Simulation summary

When LiAgF2 (R-3m) (-3% uniaxial strain along [1-100], other dimensions held) is calculated with PBE (remark: without LO-TO splitting), the ω_max(Γ) is 465 cm⁻¹.
When MoWN₂ (Cc) is calculated with SevenNet-0 (machine-learned potential), the volume is 10.4 Å3/atom.
When Nb₂O₅ (Pmmn) (+2% uniaxial strain along [001], other dimensions held) is calculated with HSE06@PBE, the calculated E_g (direct) is 5.012 eV. When unstrained Nb2O5 (orthorhombic, Pbam) is measured, the band gap is 3.5 eV.
We ran PET-OMat-S (machine-learned potential) on NbHfRu₄Si₄ (P4/mmm) (remark: without LO-TO splitting) and found that its ω_max(Γ) is 503 cm⁻¹.
We ran HSE06 on NbCrO₄ (Cmmm) (+2.25% uniaxial strain along [010]) and found that its net magnetization is 0.50 μ_B/atom.
When Al4TeSeS2 (P3m1) is calculated with PBE+D3, the calculated E_g (direct) is 1.226 eV.
When TiWAl4 (Amm2) (+2% uniaxial strain along [001]) is calculated with EAM (force field), the volume is 17.1 Å3/atom.
We ran PBE+D3(BJ) on HfSSe (P3m1) and found that its calculated E_gap is 0.54 eV.
We ran PBEsol on ScInO₃ (R3c) (at 5 GPa) and found that its volume is 11.9 Å3/atom.
We ran PBE on LuKF₄ (R3̄m) and found that its volume is 16.1 Å3/atom.
We ran PBE+D3(BJ) on CuLi₂Br₃ (P3̄m1) and found that its K_0 is 39 GPa.
We ran MACE-MPA-0 (machine-learned potential) on PdPtSi₂ (Pmn2₁) (+1% uniaxial strain along [100], other dimensions held) and found that its energy difference ΔE with respect to the unstrained lattice is 0.857 meV atom⁻¹ and its uniaxial tensile stress (negative in compression) is 1.823 GPa.
When Sn₂Ni₂La (I4/mmm) (at 2 GPa) is calculated with r2SCAN, the near-Fermi-level density of states (DOS, window half-width ≈ 0.2 eV) is 0.746 states/eV per atom.
When Ti₄CN₃ (Pm3̄m) (at 10 GPa) is calculated with PBE, the near-Fermi-level density of states (DOS, window half-width ≈ 0.2 eV) is 0.352 states/eV per atom.
When a freestanding sheet of W₂SSe₃ is calculated with SCAN, the electron work function is 5.27 eV.
When KYS2 (R-3m) (+3% biaxial strain in the (0001) plane) is calculated with HSE06@PBE, the calculated E_g (direct) is 4.161 eV.